First-principles data

LDA+SOC predicts that CuNb (R-3m) has an electronic DOS in a window of about ±0.2 eV centered on the Fermi energy of 0.899 states/eV per atom. optB88-vdW gives MoTiSi2 (Pmm2) (+1.5% biaxial strain in the (001) plane, other dimensions held) an electronic DOS in a window of about ±0.2 eV centered on the Fermi energy of 0.478 states/eV per atom and a Fermi velocity averaged over the Fermi surface of 5.154 10⁵ m/s. PBE predicts that SnAu4Sb (R3) (at 4 GPa) has an electronic DOS in a window of about ±0.2 eV centered on the Fermi energy of 0.366 states/eV per atom. PBE gives IrW5 (Cmmm) (at 7.5 GPa) an electronic DOS in a window of about ±0.2 eV centered on the Fermi energy of 0.838 states/eV per atom. r2SCAN gives Zn3P2 (Pn-3m) (at 4 GPa) an electronic DOS in a window of about ±0.2 eV centered on the Fermi energy of 0.083 states/eV per atom. LAK predicts that SnInAg2 (P4/mmm) has an electronic DOS in a window of about ±0.2 eV centered on the Fermi energy of 0.301 states/eV per atom and a Fermi velocity averaged over the Fermi surface of 12.16 10⁵ m/s. r2SCAN gives Ti (Im-3m) an electronic DOS in a window of about ±0.2 eV centered on the Fermi energy of 2.222 states/eV per atom and a Fermi velocity averaged over the Fermi surface of 3.016 10⁵ m/s. PBEsol predicts that GaB3N2Sb2 (P3m1) has an electronic DOS in a window of about ±0.2 eV centered on the Fermi energy of 0.171 states/eV per atom. PBE gives monoclinic CoGe (C2/m) an electronic DOS in a window of about ±0.2 eV centered on the Fermi energy of 0.547 states/eV per atom. PBE gives CuRu (Cmmm) an electronic DOS in a window of about ±0.2 eV centered on the Fermi energy of 1.303 states/eV per atom and a Fermi velocity averaged over the Fermi surface of 3.573 10⁵ m/s. LAK gives Co2HfSi (P4/mmm) (+1% uniaxial strain along [110]) an electronic DOS in a window of about ±0.2 eV centered on the Fermi energy of 0.529 states/eV per atom. LAK gives FeNdO3 (Pm-3m) (at 15 GPa) (remark: not the ground state) an electronic DOS in a window of about ±0.2 eV centered on the Fermi energy of 1.266 states/eV per atom, a spin polarisation near the Fermi level of 72.36 % and a maximum local spin moment of 3.230 Bohr magnetons. Experimentally, FeNdO3 (Pnma) at ambient pressure has an ordered moment of 4.57 μB (for Fe, 43 K).